When rhombohedral BaF (barium fluoride) (R$\bar{3}$m, no. 166) is calculated with DFT-r2SCAN, the heat of formation is -3.05 eV/atom.

When Cs2IrCl5F (I4mm) is calculated with r2SCAN+rVV10, the heat of formation is -1.69 eV/atom.

We ran DFT-r2SCAN on orthorhombic Mn$_3$Pt$_4$Au intermetallic (Pmmm, no. 47) and found that its heat of formation is -0.60 eV/atom.

We ran DFT-r2SCAN on tetragonal CaCuMg$_6$O$_8$ (calcium copper magnesium oxide) (P4/mmm, no. 123) and found that its heat of formation is -2.63 eV/atom.

We ran r2SCAN+rVV10 on Cs2Cd2Se2S (C2/m) and found that its heat of formation is -1.10 eV/atom.

We ran DFT-r2SCAN on orthorhombic Pd$_2$SnBi intermetallic (Pbcm, no. 57) and found that its heat of formation is -0.39 eV/atom.

When monoclinic Sb(SeO$_3$)F (P2$_1$/m, no. 11) is calculated with r2SCAN+rVV10, the heat of formation is -1.35 eV/atom.

We ran r2SCAN+rVV10 on tetragonal GdBiO$_2$Br$_2$ (P4mm, no. 99) and found that its heat of formation is -2.25 eV/atom.